First-principles data

1. monoclinic TiGeO4 in #13: DFT (PBEsol) cell length a 4.445 Å, b 5.404 Å, c lattice constant 4.848 Å
2. monoclinic Al2Ga3InP6(100) in #5, 5.9 Å film: MACE-MPA-0 (machine-learned potential) surface energy per unit area 0.74 J/m^2
3. SrCuBi in Cmcm: DFT (PBEsol) mean atomic volume 26.7 Å^3/atom
4. monoclinic AlAu2Pd3 in #12, neutral Au-site vacancy (site 3 of 3), 36-atom cell, from the pure elements: DFT (PBEsol) E_f 1.35 eV
5. hexagonal Zr8Sc(10-10) in #191, 7.4 Å film: hybrid DFT (HSE06) (remark: doubtful: it includes the strain energy of another functional's geometry) surface energy per unit area 2.12 J/m^2
6. orthorhombic Zn3Se2Te in #21, neutral Se-site vacancy (site 1 of 3), 24-atom cell, from the pure elements: optB88-vdW (remark: doubtful: it includes the strain energy of another functional's geometry) E_f 3.81 eV
7. orthorhombic TaZr3N2 in #63: DFT (PBEsol) electronic density of states near the Fermi level (within about 0.4 eV) 0.437 states/eV per atom
8. Ta3Cu in Pm-3n, Zr substituting for Ta, 1 in 24: hybrid DFT (HSE06) electronic density of states near the Fermi level (within about 0.4 eV) 0.924 states/eV per atom
9. trigonal Mo6Nb2Ti in #162: r²SCAN+rVV10 (remark: doubtful: it includes the strain energy of another functional's geometry) E_form -0.09 eV per atom
10. monoclinic Ga3In2PSb4 in #8, neutral Sb-site vacancy (next to 3 Ga and 1 In), 30-atom cell, from the pure elements: SCAN+rVV10 (remark: doubtful: it includes the strain energy of another functional's geometry) E_f 2.20 eV
11. orthorhombic IrPTe in #61, substitutional N on the P site, 1 in 8: DFT (r2SCAN) cell length a 6.025 Å, b 6.074 Å, c lattice constant 12.20 Å, average distance from the dopant site to its 4 nearest neighbors 2.347 Å, relative variation of the volume per atom -1.790 %
12. tetragonal Al2FeSc(110) in #123, 4.1 Å film: hybrid DFT (HSE06) electronic density of states near the Fermi level (within about 0.2 eV) 0.342 states/eV per atom, maximum spin magnetic moment on a single atom 2.901 Bohr magnetons
13. Ru3CuAl4 in P4/mmm, Zn substituting for Al, 6.25% Zn: DFT (PBEsol) electronic density of states near the Fermi level (within about 0.4 eV) 0.452 states/eV per atom
14. rhombohedral BiTlNa2I6 in #146, neutral H at an interstitial site, 30-atom cell: DFT (r2SCAN) displacement d_max of the most displaced host atom 0.602 Å
15. Ti2TaMo2 in R-3m, (0001) surface, 9.2 Å film: DFT-LDA calculated Eg 0.00 eV
16. TiCoSi in P31m, Rh substituting for Ti, 1 in 9: DFT (PBEsol) substitutional energy 0.47 eV
17. monoclinic GaInSe2 in #12, freestanding sheet, 2 layers: HSE06+D3 cleavage energy Ecl 0.19 J/m^2
18. hexagonal Nb5ZrN6 in #187, neutral Zr-site vacancy, 48-atom cell: HSEsol electronic density of states near the Fermi level (within about 0.4 eV) 0.186 states/eV per atom
19. HfSn2SiO8 in Immm, neutral O vacancy (next to 1 Si), 24-atom cell: LMBJ calculated largest spacing between adjacent energy levels near the Fermi level 3.513 eV, calculated gap between the highest occupied and lowest unoccupied levels 3.513 eV
20. Si15C in Cmm2: DFT (r2SCAN) cell length a 7.501 Å, b 14.96 Å, c lattice constant 5.294 Å
21. tetragonal Ag2CaSi2 in #139: DFT (r2SCAN) cell length a 4.252 Å, c lattice constant 10.54 Å
22. Sn2PtS6 in R-3: r²SCAN+D3(BJ) E_form -0.59 eV per atom
23. cubic Fe(001) in #225, 3.4 Å film: PET-OMat-S (machine-learned potential) surface energy per unit area 2.37 J/m^2 [experiment: Fe (δ, Im-3m): mean surface energy 1.91 J/m² (at melting point, in argon, zero creep)]
24. monoclinic Co3C2Se2O10 in #12, neutral Co-site vacancy (site 2 of 2), 34-atom cell: TM (remark: doubtful: the moment doesn't fit the electron count, so bands are partly filled on this k-mesh) net spin magnetization integrated over the cell 13.44 Bohr magnetons, maximum spin magnetic moment on a single atom 2.616 Bohr magnetons